DFT results

HSE06-D3(BJ)//r²SCAN+rVV10 run on a-SiO2 (4.1 OH/nm²), reaction O-H* + benzaldehyde → O-(benzaldehyde·H)*, A = 1.45 nm² per cell (remark: not checked against measurements; one patch of a glass that a learned potential made; the slab has a lower form) finished: reaction energy (from the separated reactants to the adsorbed products, with the surface annealed) = -1.09 eV
LC-ωPBE-D3(BJ)/SMD//B3LYP-D4 with no outer waters run on aqueous conversion of [Cu(NH3)4(H2O)2]²⁺ (octahedral, doublet) to [Cu(NH3)4(H2O)]²⁺ (square pyramidal, doublet), water in the balanced reaction taken as liquid (remark: not checked against measurements) finished: standard Gibbs energy change at 25 °C = -9.7 kJ/mol
harmonic transition-state theory on r²SCAN+rVV10//rev-vdW-DF2 run on the reaction CHOH* → HCO* + H* on Ir(211) (remark: the same calculation in rev-vdW-DF2 missed its lab check on barriers) finished: log10 of the forward rate constant in s⁻¹ (200 °C) = 7.3, log10 of the forward rate constant in s⁻¹ (300 °C) = 8.3, log10 of the forward rate constant in s⁻¹ (400 °C) = 9.1, log10 of the backward rate constant in s⁻¹ (300 °C, per site at unit coverages) = 1.4
transition-state theory on rev-vdW-DF2//r²SCAN+rVV10 run on Cu2O(100) slab with 5.6 bridge-bonded OH per nm² (native Cu oxide model), reaction O-H* + MoCp2H2 → O-MoH2(C5H5)* + CpH (with that O pulled off the surface; MoCp2H2 = bis(cyclopentadienyl)dihydridomolybdenum), supercell area 1.43 nm², p_gas = 10 Pa (remark: this method missed its lab check on sticking probabilities; with estimated vibrations) finished: Arrhenius activation energy of the reaction from the adsorbed state (250 °C) = 1.86 eV, log10 of the rate constant of the reaction from the adsorbed state in s⁻¹ (250 °C) = -5.8, log10 of the reaction probability per collision (250 °C) = -15.7
HSE run on substitutional defect Ga_Te in an unsupported GaTe sheet one monolayer thick (remark: the defect holds the carrier little better than the perfect sheet does; such values missed their lab check) finished: transition level above valence band (+2/+1) = -0.49 eV, transition level below conduction band (+2/+1) = 2.66 eV, transition level relative to the vacuum level (+2/+1) = -6.21 eV
r²SCAN+rVV10 on rescaled r²SCAN geometries run on cubic Mo [Im-3m], F bound to a monovacancy, equilibrated vacancies, P_F2 = 1 bar, provided no compound phase forms (remark: not checked against measurements) finished: log10 of the solubility in F atoms per host atom (100 °C) = -17.8, log10 of the solubility in F atoms per host atom (400 °C) = -11.2, log10 of the solubility in F atoms per host atom (800 °C) = -8.1
r²SCAN (VASP) run on cubic GaP [F-43m], arsenic on a gallium site at an antiphase domain boundary lying on (110), after in-plane rigid-body translation from the ideal configuration, in the 0 charge state (remark: not checked against measurements; the reference site may not be converged) finished: segregation energy (on the site nearest the fault plane, negative if bound) = -0.568 eV
DD-r²SCAN run on beta-Si3N4, substitutional rhenium impurity at the silicon site, total magnetic moment 1 μB for q = -4 and 2 μB for q = -5, metastable configuration at q = -4 (remark: one charge is never the lowest (negative U); a lower electronic state was found; an unsure charge correction; such values missed their lab check) finished: emission width at 0 K (electron capture at charge -4) = 0.51 eV, emission width at 0 K (hole capture at charge -5) = 0.50 eV